Within r²SCAN+rVV10, a film of TaB<sub>2</sub>(10-11) on HfB<sub>2</sub>(10-11) is found to have a work of separation of 5.58 J/m², a shortest distance across of 1.80 Å and a contact potential of 0.17 eV.
a film of β-W(100) on Zr(10-10) was studied in r²SCAN+rVV10, where its work of separation equals 4.97 J/m², its shortest distance across equals 2.62 Å and its contact potential equals 0.67 eV.